Simulation summary

crystal, system, functional, remark, Ta-F distance at the transition state (a bond that the reaction forms) [Å], N-H distance at the transition state (a bond that the reaction forms) [Å], O-H distance at the transition state (a bond that the reaction forms) [Å], scissile F–H bond length in the transition structure [Å], scissile N–H bond length in the transition structure [Å], scissile O–Ta bond length in the transition structure [Å]
a-Ta₂O₅ with 4.7 surface OH sites per nm², "etch step *Ta + *OH + HF(g) + NH3(g) → *Ta-F + H2O(g) + NH3(g) (HF turning OH into H2O, with NH3 as the proton's relay), at a site with one Ta that starts bonded to O at 1.88, O at 1.89, O at 1.90, O at 1.91 and O at 2.05 Å, 1.27 nm² cell", r²SCAN+rVV10, "one patch of a glass that a learned potential made; the saddle covers only a later part of the step; the surface is metastable, as it has a lower form", 1.92, 1.02, 1.28, 2.29, 1.23, 2.11